Simulation summary

zinc-blende InP (110) (F-43m, no. 216) (4.2 Å thick) was studied in HSE06@PBE, where its electron affinity equals 3.4 eV. Experimentally, it has an electron affinity of 4.38 eV (single crystal, (110) face, photoelectric threshold minus gap). Within PBE+D3(BJ), a sheet of beta-GaS (P63/mmc) (4 layers) is found to have an electron affinity of 3.9 eV.